Calculated properties

| Crystal | Space group | Method | Result |
|---|---|---|---|
| Ba$_{2}$(HF$_{2}$)(PF$_{6}$)F$_{2}$ | P$\bar{1}$ | r2SCAN+SOC | VB spin splitting 0.00 meV; valence-band spin-splitting coefficient α 0.00 eV Å; CB spin splitting 0.00 meV; conduction-band spin-splitting coefficient α 0.00 eV Å |
| La$_{3}$ONSe$_{2}$ | C2/m | r2SCAN+SOC | VB spin splitting 0.00 meV; valence-band spin-splitting coefficient α 0.00 eV Å; CB spin splitting 0.00 meV; conduction-band spin-splitting coefficient α 0.00 eV Å |
| Cd$_{4}$ZnO$_{5}$ | R3m | r2SCAN+SOC | VB spin splitting 5 meV; valence-band spin-splitting coefficient α 0.48 eV Å; CB spin splitting 1 meV; conduction-band spin-splitting coefficient α 0.34 eV Å |
| TiV(PO4)3 | R3c | r2SCAN+SOC | VB spin splitting 0.00 meV; CB spin splitting 0.00 meV |
| AgZnRhF$_{6}$ | P$\bar{3}$1c | r2SCAN+SOC | VB spin splitting 0.00 meV; valence-band spin-splitting coefficient α 0.00 eV Å; CB spin splitting 0.00 meV; conduction-band spin-splitting coefficient α 0.00 eV Å |
| Ba$_{6}$Ca$_{6}$Mg(CO$_{3}$)$_{13}$ | R3 | r2SCAN+SOC | VB spin splitting 0.00 meV; CB spin splitting 0.00 meV |
| Tl2Sr3Cl8 | C2/m | r2SCAN+SOC | VB spin splitting 0.00 meV; valence-band spin-splitting coefficient α 0.00 eV Å; CB spin splitting 0.00 meV; conduction-band spin-splitting coefficient α 0.00 eV Å |
| TlBa$_{2}$YF$_{8}$ | I$\bar{4}$m2 | r2SCAN+SOC | VB spin splitting 1 meV; CB spin splitting 16 meV; conduction-band spin-splitting coefficient α 0.18 eV Å |
| NaBi$_{2}$Cl$_{7}$ | P$\bar{1}$ | r2SCAN+SOC | VB spin splitting 0.00 meV; valence-band spin-splitting coefficient α 0.00 eV Å; CB spin splitting 0.00 meV; conduction-band spin-splitting coefficient α 0.00 eV Å |
| Ba$_{3}$TeO$_{4}$Cl$_{2}$ | Amm2 | r2SCAN+SOC | VB spin splitting 12 meV; CB spin splitting 68 meV |
| Ag$_{2}$CrO$_{4}$ | I$\bar{4}$2m | r2SCAN+SOC | VB spin splitting 0.00 meV; CB spin splitting 0.00 meV |
| C28H29ClCuN3O4 | P1 | r2SCAN+SOC | VB spin splitting 1 meV; CB spin splitting 0.00 meV |